Simulation summary

| Compound | Symmetry | Functional | Formation energy per atom [eV atom⁻¹] |
|---|---|---|---|
| AgCd15Be8O24 | No. 1 | r2SCAN | -1.69 |